First-principles data

formula	symmetry	theory	remark	result
Fe2AuAs	Cm	r2SCAN+rVV10	the magnetic order is undecided	net magnetic moment μ 1.09 μB per atom
Ca₆Sn₂O₇F₂	P-3	DFT-r2SCAN	-	net magnetic moment μ 0.00 μB per atom
Ag₂HgZnBr₄	I-42m	GW (G0W0 from HSE06)	-	computed band-gap energy 3.04 eV
VWNi₂	I-4m2	DFT-r2SCAN	-	maximum local moment m_max 1.28 Bohr magnetons; μ0M 0.65 T; magnitude of the spin polarisation of the Fermi-level density of states 18 %; min(E_non-FM) − EFM 69 meV per magnetic atom
Co3Ni3Cu	P2/m	DFT-r2SCAN	the magnetic order is undecided	maximum local moment m_max 2.04 Bohr magnetons; μ0M 0.00 T; magnitude of the spin polarisation of the Fermi-level density of states 0.00 %; min(E_non-FM) − EFM -1 meV per magnetic atom
MgMo₃Co₄Ge₄	I-42m	r2SCAN+rVV10	-	bulk modulus B0 190 GPa
HfTiMn3SiH3	P63mc	DFT-PBEsol	-	net magnetic moment μ 0.00 μB per atom
Mg2Si3Te6S2	Fmm2	r2SCAN+rVV10	-	ρ 3.61 g/cm³; E_hull (compound itself excluded from the hull) 110 meV/atom; E_coh 3.47 eV per atom
Gd₃Y₁₃O₂₃	P1	DFT-r2SCAN	the magnetic order is undecided	net magnetic moment μ 0.18 μB per atom
TiAgZnSn₂	Pmma	the learned potential PET-MAD, at its own relaxed structure and not DFT's	-	volume after relaxation with a machine learning potential 20.34 Å³/atom; ML-potential energy of formation for structures optimised with the same potential -0.031 eV per atom; ML-potential decomposition energy (negative if stable, all structures relaxed with the same potential) 149 meV/atom
BaCoZnAs2	I-4m2	DFT-PBEsol	-	shear modulus 29 GPa; Young's modulus of elasticity 75 GPa
Ti2MnFeRu4	P4/mmm	DFT-r2SCAN	-	ρ 9.15 g/cm³; E_hull (compound itself excluded from the hull) 43 meV/atom; E_coh 5.71 eV per atom; density of states at the Fermi energy 0.50 per eV per atom
CuCoScF7	Cmc21	r2SCAN+U	-	maximum local moment m_max 2.56 Bohr magnetons; μ0M 0.00 T; min(E_non-FM) − EFM -1 meV per magnetic atom
Mn₃Be₃C (331)	Fd-3m	DFT-r2SCAN	-	E_surf 2.45 J/m2
VCu₂Bi	I4/mmm	r2SCAN+rVV10	-	atomic volume 17.4 Å³/atom
GeBPO₅	P1	r2SCAN+rVV10	-	formation enthalpy -2.18 eV per atom